Computed values

LuCuCo2O4 (P-3m1) by r2SCAN+U -> gain of a spin spiral over the lowest collinear order 2.6 meV per magnetic atom, twist of the spin spiral 719 ° per nm, period of the spin spiral 5 Å, angle from collinear of the spiral's nearest spins that turn 60 °
MnFe2CoPt4 (P4/mmm) by PBEsol with spin-orbit coupling in second variation -> anisotropy constant K in PBEsol -1.19 MJ/m³, anisotropy energy per magnetic atom in PBEsol -0.207 meV, orbital moment of the most magnetic atom in PBEsol 0.050 μB
ScCo2BeB2 (P6/mmm) by DFT-r2SCAN -> shear modulus 117 GPa, Young's modulus 289 GPa
Ga3O4 (C2/m) by DFT-r2SCAN -> energy of formation -1.95 eV/atom
In2GeSe2 (R3m) by r2SCAN+rVV10 -> energy of formation -0.52 eV/atom
Cu2ScO2F (Pnna), ISPIN = 1 by DFT-r2SCAN -> energy of formation -2.17 eV/atom
ordered Hg0.5Zn0.5S (I-42d), (102) surface by r2SCAN+rVV10 -> ionization energy 6.06 eV
BaFe4O7 (Pmmn) by DFT-r2SCAN -> net moment 0.00 μB/atom
Fe6InRh5O18 (P-31m) by r2SCAN+U -> magnetisation with spins free to turn 0.00 T, net moment per magnetic atom with spins free to turn 0.00 μB
Ca2RuO5 (C2) by PET-OMat, harmonic, on a structure that the potential relaxed and DFT didn't -> lowest optical phonon at Γ (negative if imaginary) by a learned potential 77 cm⁻¹, highest phonon at Γ without the LO shift by a learned potential 687 cm⁻¹, lowest phonon among the waves that double the cell (negative if imaginary) by a learned potential 13 cm⁻¹, most imaginary phonon (negative, or 0 if there is none) by a learned potential 0 cm⁻¹, top of the phonon spectrum by a learned potential 709 cm⁻¹, mean phonon frequency by a learned potential 304 cm⁻¹
antifluorite potassium hexachlororhenate by r2SCAN+rVV10 -> net moment 0.00 μB/atom
Ge3Ir2Te3 (R-3) by G0W0 from r2SCAN (with r2SCAN's spin-orbit coupling added) -> calculated least direct gap by G0W0 with spin-orbit coupling 1.34 eV, calculated excess of the least direct gap over the band gap by G0W0 with spin-orbit coupling 0.00 eV
InZrRuO6 (P312) by r2SCAN+U -> density 6.21 g/cm³, energy above competing phases 99 meV/atom
BaMgZrTe4 (I-4) by r2SCAN+rVV10 -> net moment 0.00 μB/atom
Zn3O (Pm), no spin by DFT-r2SCAN -> volume 13.8 Å³/atom
Sr5P2O2 (I4/mmm) by DFT-r2SCAN -> energy of formation -1.94 eV/atom